Mn2Fe4Pt3Ni3 in P4mm was studied in r2SCAN, where its E_f equals -0.26 eV atom⁻¹. TiV5Ag8 in Amm2 was studied in PBEsol (remark: doubtful), where its E_f equals 0.29 eV atom⁻¹.